Simulation summary

Calculations on Bi2 Ge1 Te4 (R3m) (under biaxial strain of +1.5% in the (0001) plane) with GFN1-xTB (tight binding) yield a strain energy E_s of 2.198 meV atom⁻¹ and an average in-plane stress (tensile positive) of 0.819 GPa. Calculations on Mn2 S2 Tl1 (I4/mmm) with rev-vdW-DF2 yield a net magnetization of 0.31 Bohr magnetons per atom.